Calculated properties

In₃NiLa₄ (Pmm2) by PBEsol => E_form -0.37 eV atom⁻¹
SrY2Ag2Au (I4mm) by MS-B86bl => E_form -0.52 eV atom⁻¹
Al₂Cu₃Ag₂ (C2/m) by r²SCAN+rVV10 => E_form -0.10 eV atom⁻¹
CuNa₅Sb₂ (R3̄m) by r²SCAN => E_form -0.45 eV atom⁻¹
BGe₂P (I4̄2d) by WC => E_form 0.00 eV atom⁻¹
Ir₃CoTi₂ (R3̄m) by AM05 => E_form -0.43 eV atom⁻¹
Ag3PdAuSn (P1) by r²SCAN => E_form -0.13 eV atom⁻¹
In₃VO₄Cl₄ (Fmm2) by r²SCAN+D3(BJ) => E_form -1.82 eV atom⁻¹